{"compound": "HfTiCN", "space_group": "R3m", "system": "lattice parameters set to VTiCN values", "method": "r2SCAN", "electron-phonon resistivity at 300 K [μΩ cm]": 7.3}
{"compound": "calcium tungsten oxide (Ca3WO6)", "space_group": "C2/m", "system": "under uniaxial strain of -1.5% in the [100] direction", "method": "PET-MAD-S 1.6+D3(BJ) (machine-learned potential)", "energy difference ΔE with respect to the unstrained lattice [meV per atom]": 1.791, "uniaxial tensile stress (negative in compression) [GPa]": -2.941}
{"compound": "CsSiTe3", "space_group": "P-1", "method": "PET-OMat-S+D3(BJ) (machine-learned potential)", "V/N [Å3/atom]": 37.8}
{"compound": "Ag2TeI4", "space_group": "I4/m", "system": "(100) biaxial strain, ε = +0.8%", "method": "r2SCAN", "energy difference ΔE with respect to the unstrained lattice [meV per atom]": 0.429, "avg. in-plane stress (+ = tension) [GPa]": 0.221}
{"compound": "SrAg2SiS4", "space_group": "I222", "method": "PBEsol", "remark": "doubtful", "static dielectric constant ε_0": 13.5}
{"compound": "MgSiO3", "space_group": "Pmma", "method": "HSE06+D3(BJ)", "CBM effective mass [mₑ]": 0.42}
{"compound": "CsK2Br3", "space_group": "Immm", "system": "at 6 GPa", "method": "PBEsol", "calculated E_g [eV]": 4.60}
{"compound": "CuC2N2Te2", "space_group": "P-1", "method": "rVV10", "remark": "without LO-TO splitting", "highest optical phonon frequency at Γ [1/cm]": 2098}
{"compound": "cadmium zirconium fluoride (CdZrF6)", "space_group": "Fm-3m", "system": "16 GPa", "method": "PET-OMAD-S (machine-learned potential)", "V/N [Å3/atom]": 16.2}
{"compound": "Ba2SH2", "space_group": "I4/mmm", "method": "r2SCAN", "lowest Γ-point phonon frequency excluding acoustic modes (imaginary reported as negative) [1/cm]": 69.26}
{"compound": "intermetallic PdGa5", "space_group": "P-62m", "method": "r2SCAN+D3(BJ)-ATM", "remark": "doubtful", "density of electronic states g(E) within roughly 0.2 eV on either side of the Fermi level [states/eV per atom]": 0.334}
{"compound": "Ti3V3C4Si2", "space_group": "P3m1", "method": "PBEsol", "K_0 [GPa]": 217}